Calculated properties

When NaPuBr6 [No. 148] is calculated with r2SCAN+rVV10, the sizes of spin moments (with spin-orbit coupling, Pu) is 3.24 μB.
When W5Mn [No. 65] is calculated with DFT (r2SCAN), the sizes of spin moments (with spin-orbit coupling, Mn) is 2.89 μB and the net spin moment (with spin-orbit coupling) is 2.23 μB per formula unit.
We ran r2SCAN+rVV10 on Fr2YbInI6 [No. 225] and found that its sizes of spin moments (with spin-orbit coupling, Yb) is 0.30 μB.
When RbBaNpO4 [No. 107] is calculated with r2SCAN+U, the sizes of spin moments (with spin-orbit coupling, Np) is 1.64 μB.
We ran DFT (r2SCAN) on Hf3Co2Cu [No. 65] and found that its sizes of spin moments (with spin-orbit coupling, Hf) is 0.22 μB, its sizes of spin moments (with spin-orbit coupling, Co) is 1.47 μB and its net spin moment (with spin-orbit coupling) is 1.34 μB per formula unit.
We ran r2SCAN+rVV10 on CsAgPuSeS2 [No. 11] and found that its sizes of spin moments (with spin-orbit coupling, Pu) is 3.93 μB and its net spin moment (with spin-orbit coupling) is 3.88 μB per formula unit.
When CoIrCl6 [No. 1] is calculated with r2SCAN+U+rVV10, the sizes of spin moments (with spin-orbit coupling, Co) is 2.63 μB, the sizes of spin moments (with spin-orbit coupling, Ir) is 0.35 μB and the net spin moment (with spin-orbit coupling) is 2.26 μB per formula unit.
We ran r2SCAN+rVV10 on K2TlCeS4 [No. 10] and found that its sizes of spin moments (with spin-orbit coupling, Ce) is 0.72 μB and its net spin moment (with spin-orbit coupling) is 0.71 μB per formula unit.
We ran DFT (r2SCAN) on MnPt4 [No. 12] and found that its sizes of spin moments (with spin-orbit coupling, Mn) is 4.06 μB.
We ran r2SCAN+U+rVV10 on KCuPuCl6 [No. 2] and found that its sizes of spin moments (with spin-orbit coupling, Cu) is 0.20 μB, its sizes of spin moments (with spin-orbit coupling, Pu) is 3.92 μB and its net spin moment (with spin-orbit coupling) is 3.85 μB per formula unit.
When Na2MnPuS4 [No. 10] is calculated with DFT (r2SCAN), the sizes of spin moments (with spin-orbit coupling, Mn) is 4.36 μB and the sizes of spin moments (with spin-orbit coupling, Pu) is 3.81 μB.
When Tl2CdMnBr6 [R-3] is calculated with r2SCAN+U+rVV10, the sizes of spin moments (with spin-orbit coupling, Mn) is 4.53 μB.
We ran r2SCAN+U on Co2Fe3Sb(PO4)6 [No. 1] and found that its sizes of spin moments (with spin-orbit coupling, Co) is 2.67 μB, its sizes of spin moments (with spin-orbit coupling, Fe) is 4.02 μB and its net spin moment (with spin-orbit coupling) is 1.00 μB per formula unit.
When Zr2TiAu [No. 131] is calculated with DFT (r2SCAN), the sizes of spin moments (with spin-orbit coupling, Ti) is 0.62 μB.
We ran r2SCAN+U on NaNp2F8 [No. 2] and found that its sizes of spin moments (with spin-orbit coupling, Np) is 2.93 μB and its net spin moment (with spin-orbit coupling) is 6.75 μB per formula unit.
When CoPd4Pt [No. 12] is calculated with DFT (r2SCAN), the sizes of spin moments (with spin-orbit coupling, Co) is 2.36 μB, the sizes of spin moments (with spin-orbit coupling, Pd) is 0.28 μB, the sizes of spin moments (with spin-orbit coupling, Pt) is 0.35 μB and the net spin moment (with spin-orbit coupling) is 3.68 μB per formula unit.
We ran r2SCAN+U+rVV10 on MnInSnCl5 [No. 15] and found that its sizes of spin moments (with spin-orbit coupling, Mn) is 4.34 μB.
When V2PtGa [No. 123] is calculated with DFT (r2SCAN), the sizes of spin moments (with spin-orbit coupling, V) is 1.47 μB.
When Rb2KGdI6 [No. 5] is calculated with r2SCAN+rVV10, the sizes of spin moments (with spin-orbit coupling, Gd) is 6.98 μB and the net spin moment (with spin-orbit coupling) is 6.98 μB per formula unit.
When TlCu(CO3)(OH) [P63/m] is calculated with r2SCAN+rVV10, the sizes of spin moments (with spin-orbit coupling, Cu) is 0.70 μB and the net spin moment (with spin-orbit coupling) is 1.00 μB per formula unit.
When Cm2(CN2)NCl [Cmmm] is calculated with DFT (r2SCAN), the sizes of spin moments (with spin-orbit coupling, Cm) is 6.09 μB.
When Cs2Na2NpS4 [No. 12] is calculated with r2SCAN+rVV10, the sizes of spin moments (with spin-orbit coupling, Np) is 2.80 μB.
We ran DFT (r2SCAN) on Pd3Pt3Zn [P63/m] and found that its sizes of spin moments (with spin-orbit coupling, Pd) is 0.00 μB, its sizes of spin moments (with spin-orbit coupling, Pt) is 0.00 μB and its net spin moment (with spin-orbit coupling) is 0.00 μB per formula unit.
When TlIn2CrBr6 [P21/c] is calculated with r2SCAN+U+rVV10, the sizes of spin moments (with spin-orbit coupling, Cr) is 2.93 μB and the net spin moment (with spin-orbit coupling) is 3.00 μB per formula unit.
When TlCeZnSe3 [No. 63] is calculated with r2SCAN+rVV10, the sizes of spin moments (with spin-orbit coupling, Ce) is 1.00 μB.
We ran r2SCAN+U on Na2CaUF8 [I-4m2] and found that its sizes of spin moments (with spin-orbit coupling, U) is 1.61 μB and its net spin moment (with spin-orbit coupling) is 1.90 μB per formula unit.
We ran r2SCAN+rVV10 on CaCeBi [I4/mmm] and found that its sizes of spin moments (with spin-orbit coupling, Ce) is 1.35 μB and its net spin moment (with spin-orbit coupling) is 1.73 μB per formula unit.
When WMnCo [No. 74] is calculated with DFT (r2SCAN), the sizes of spin moments (with spin-orbit coupling, Mn) is 2.64 μB.
When Co3Ni2Ir4 [No. 12] is calculated with DFT (r2SCAN), the sizes of spin moments (with spin-orbit coupling, Co) is 2.00 μB, the sizes of spin moments (with spin-orbit coupling, Ni) is 0.91 μB, the sizes of spin moments (with spin-orbit coupling, Ir) is 0.42 μB and the net spin moment (with spin-orbit coupling) is 9.04 μB per formula unit.
When Cs3OsO5 [No. 63] is calculated with DFT (r2SCAN), the sizes of spin moments (with spin-orbit coupling, Os) is 0.30 μB.
We ran r2SCAN+rVV10 on Ba3MnAmS6 [No. 167] and found that its sizes of spin moments (with spin-orbit coupling, Mn) is 3.84 μB, its sizes of spin moments (with spin-orbit coupling, Am) is 5.64 μB and its net spin moment (with spin-orbit coupling) is 9.85 μB per formula unit.
We ran DFT (r2SCAN) on NiPd2Pt [No. 99] and found that its sizes of spin moments (with spin-orbit coupling, Ni) is 1.08 μB, its sizes of spin moments (with spin-orbit coupling, Pt) is 0.37 μB and its net spin moment (with spin-orbit coupling) is 1.93 μB per formula unit.